DFT results

According to HSE06, MnFe₂B₄ [Immm] has a calculated band gap of 0.0 eV.

At the HSE06 level, Eu₄Sb₂O [I4/mmm] ((001) plane strained biaxially by +0.8%) shows a calculated band gap of 0.0 eV.

At the sX-LDA level, Mg₂Sc₂Au [I4/mmm] shows a calculated band gap of 0.0 eV.

According to HSE06+D3, CTe₂ [Pbcn] (ε_biax = +2.4% in the (001) plane, all other strains zero) has a calculated band gap of 1.8 eV.

At the HSE06 level, CuHg₂GaS₄ [C2] shows a calculated band gap of 1.0 eV.

At the SCAN+rVV10 level, Ta₃Zr₂Fe₂ [C2/m] ((001) plane strained biaxially by +2.4%) shows a calculated band gap of 0.0 eV.

At the PBEsol level, Ti₃MoCoAl₅ [P4mm] shows a calculated band gap of 0.0 eV.

According to HSE06, Sc₉Al₃N₂ [P-3m1] (12 GPa) has a calculated band gap of 0.0 eV.

According to HSE06, VSe [Cmcm] (+1.5% uniaxial strain along [010]) has a calculated band gap of 2.3 eV.

At the M06-SX level, Ag₃NO₃Se [R3c] (+1.5% strain along [1-100], no Poisson relaxation) shows a calculated band gap of 2.2 eV.

According to r²SCAN, KHCl₂ [R-3m] has a calculated band gap of 6.1 eV.

In the lab, Lu2BiO2 (ThCr2Si2 type, I4/mmm) at ambient pressure shows a band gap of 0 eV (a metal, no gap). At the MS-PBEl level, Lu2BiO2 [I4/mmm] (at 16 GPa) shows a calculated band gap of 0.0 eV.

According to r²SCAN, CoPtBr₆ [C2/m] (AFM, alternating (001) planes) has a calculated band gap of 1.2 eV.

At the BEEF-vdW level, Ti₂Ni₄ZnAl [P-3m1] ([1-100] axis strained uniaxially by -2.4%) shows a calculated band gap of 0.0 eV.

At the Hartree-Fock level, SeO₂ [P4₂/mbc] shows a calculated band gap of 13.2 eV.

According to PBEsol+DMFT, Ni3Co2 [Cmmm] has a calculated band gap of 0.0 eV.

At the LDA level, MgMnSe₂ [P-4m2] (ε_biax = +2% in the (001) plane, all other strains zero) shows a calculated band gap of 0.7 eV.

According to TM, Sr₃Sb₂P [P-62m] (keeping the Ba₃Sb₂P lattice) (remark: doubtful: the gap is so narrow that the bands may be crossed or inverted) has a calculated band gap of 0.1 eV.

According to r²SCAN, Li₂AgAsI₆ [R-3] (4 GPa) has a calculated band gap of 2.0 eV.

At the HSE06 level, MnPtO₃ [R-3] shows a calculated band gap of 2.6 eV.

At the SG4 level, Cd2SnGeP4 [Aem2] shows a calculated band gap of 0.2 eV.

At the PBEsol+DMFT level, TiNb₃Co₇Cu [R3m] shows a calculated band gap of 0.0 eV.

At the HSE06 level, In7AlSb8 [Amm2] shows a calculated band gap of 0.5 eV.

At the HISS+SOC level, TaW₇ [I4/mmm] shows a calculated band gap of 0.0 eV.

At the r²SCAN level, ZrSi₆CGe₆ [R3m] shows a calculated band gap of 0.0 eV.

At the DD-RSH-CAM level, CdSn₃O₄ [I4mm] shows a calculated band gap of 0.9 eV.

At the PBEsol+DMFT level, VWS3Se [P3m1] (at 4 GPa) shows a calculated band gap of 0.0 eV.

According to PBEsol, Sr₂LuFeO₆ [Fm-3m] ((001) plane strained biaxially by +1%) (remark: not the ground state) has a calculated band gap of 0.2 eV.

According to GW (G0W0@HSE06), W3MoO12 [I4mm] (at 9 GPa) has a calculated band gap of 1.5 eV.

At the HSE06 level, Zr8W [I4/mmm] (+1% biaxial strain in the (001) plane) shows a calculated band gap of 0.0 eV.

According to HSE06, NaLi2AcP2 [P-3m1] has a calculated band gap of 1.5 eV.

According to HSE06, Pt₄CoNi [P4/nmm] (under +3% shear between [110] and [001]) has a calculated band gap of 0.0 eV.